Computed values

1. Al1 B1 N2, sheet: TPSS electron affinity 1.8 eV